First-principles data

- Mg3Pd4Ga2 (space group P-3m1), +1.2% biaxial strain in the (0001) plane: r2SCAN cell volume per atom 15.7 Å3/atom
- Co3Ni3Cu (space group Cm): HSE12s DOS near E_F (about ±0.2 eV) 0.349 states/eV per atom, spin polarization near the Fermi level -43.12 %, largest local spin magnetic moment μ_spin 2.324 μ_B